First-principles data

Formula  Symmetry  System  Method  Theoretical widest gap near the Fermi level [eV]  Theoretical gap between filled and empty levels [eV]
Ga2B5P6Sb  R3m  Ga_B^0 defect (site 1 of 5), 42-atom supercell  DFT-HSE06  0.742  0.742
Li2NiO3  C2/m  -  SCAN0  3.868  3.868